DFT results

Crystal	System	Theory	Remark	ETS − EIS, with the adsorbed reactant as initial state [eV]	Apparent activation energy relative to the gas-phase reactant [eV]
Ru(acac)2(CO)2* → Ru(acac)2(CO)* + CO* on B-modified Ru(10-15) (B coverage 10.6 nm⁻²)	1.69 nm² cell, acac: acetylacetonate	optB88-vdW//rev-vdW-DF2	the same calculation in rev-vdW-DF2 missed its lab check on clean surfaces' barriers; the surface itself rearranges; the search may have missed a lower arrangement of the layer; DFT didn't follow the whole path	0.77	-2.09